{"formula": "Fe4Ga", "sg": "#87", "xc": "DFT-r2SCAN", "remark": "elastically unstable", "ρ [g/cm^3]": 7.98}
{"formula": "TiPd2Zn2In", "sg": "#164", "xc": "DFT-r2SCAN", "ρ [g/cm^3]": 8.84}
{"formula": "La2CuZn4Si3", "sg": "P-4m2", "xc": "DFT-r2SCAN", "ρ [g/cm^3]": 6.23}
{"formula": "NiNb2O6", "sg": "#136", "xc": "r2SCAN+U", "ρ [g/cm^3]": 5.55}